Formula  Case  Theory  Quadrupole coupling eQVzz/h of ⁶⁹Ga [MHz]  Net spin on the atom (in its Voronoi cell) [electrons]
wurtzite gallium mononitride  Ge substituting for Ga neighboring Li substituting for Ga (GeGa–LiGa), charge +1, spin 1, about C1 symmetry, nucleus: Ga with 4 N at 1.92 to 1.95 Å, 3.88 Å from the atom with the most spin  DD-PBE0 on HSE06 geometries  12.9  -0.006